Calculated properties

| Compound | Method | Remark | Binding energy at the most stable site, relative to the free atom (positive = bound) [eV] | ETS − E_free atom for penetration through the sheet [eV] | Energy at the most stable site relative to an adatom on the pristine sheet [eV] | ΔETS for passing through the sheet (ref. adatom on pristine sheet) [eV] |
|---|---|---|---|---|---|---|
| one Na adatom on free-standing graphene with an alternating N,O rim-substituted divacancy (4 substituted sites) | RPBE on r²SCAN+rVV10 geometries | the same calculation in r2SCAN+rVV10 missed its lab check | 2.03 | -0.77 | -1.59 | -0.33 |
| single Ga atom on freestanding 1T-TiS2 monolayer with one S vacancy in the top S layer | RPBE on r²SCAN+rVV10 geometries | the same calculation in r2SCAN+rVV10 missed its lab check | 2.43 | -0.04 | 0.05 | 2.43 |
| one Zn atom on free-standing single-layer 1H-MoS2 with 3 vacant S columns around one ring | rev-vdW-DF2 on r²SCAN+rVV10 geometries | the same calculation in r2SCAN+rVV10 missed its lab check | 1.99 | -0.20 | -1.84 | -0.05 |
| Sb adatom on a free-standing 1H-MoSe2 monolayer with a V_Se2 column vacancy (top and bottom Se of the same column missing) | RPBE on r²SCAN+rVV10 geometries | the same calculation in r2SCAN+rVV10 missed its lab check | 2.13 | 0.16 | -2.20 | 0.09 |